Within rev-vdW-DF2, an adsorbed Cl atom on the W(110) surface (1.8 Cl atoms per nm², energetically preferred site) is found to have a smallest of the three chlorine vibration frequencies in the rigid-lattice approximation of 134 1/cm, a Cl local vibrational mode (LVM) frequency, middle of three, host frozen of 149 1/cm and a Cl vibrational frequency (highest of three modes, frozen lattice) of 244 1/cm.
Within LAK with a full core hole on r2SCAN geometries, an O atom (neighbours In at 2.06 Å (which has 6 O), In at 2.07 Å (6 O), In at 2.20 Å (6 O)) in a-InZnO (In:Zn = 5:1) (quenched sample no. 3, free of defects, convolved with a 1 eV broadening function, energies calibrated on the observed peak of ZnO) (remark: not checked against measurements; a learned potential made the glass) is found to have an O K-edge XAS peak cross-section (1st of 2 peaks) of 0.96 Mb and a σ_peak (O K-edge, 2nd of 2 peaks) of 0.73 Mb.
Substitutional Ca on the Al site in cubic AlOs (space group Pm-3m) was studied in r²SCAN (remark: not checked against measurements), where its dissolution energy of Ca with elemental bulk Ca and Al as reference states equals 3.96 eV.
Within DD-PBE0 on HSE06 geometries, the complex formed by substitutional Zr on the Al site and substitutional Cl on the O site in α-Al2O3 (space group R-3c) (charge +1, spin 1/2, about C1 symmetry, nucleus: Al with 5 O at 1.77 to 2.03 Å and 1 Cl at 2.13 Å, 4.09 Å from the atom with the most spin) (remark: the isotropic part lacks core polarization) is found to have an isotropic hyperfine parameter a for ²⁷Al of 27.1 MHz and a ²⁷Al dipolar hyperfine coupling b (A_∥ = a_iso + 2b) of 1.67 MHz.